Simulation summary

crystal  case  method  Cp spin population (Hirshfeld)  lowest Hirshfeld ligand spin population ρs(CO)  Hirshfeld spin pop. per CO ligand (max)  PF3 Hirshfeld spin population
gaseous MnCp(CO)2(PF3)⁺  doublet, cation of: dicarbonyl(cyclopentadienyl)(trifluorophosphine)manganese  ωB97X-D3(BJ)  0.01  0.04  0.05  -0.01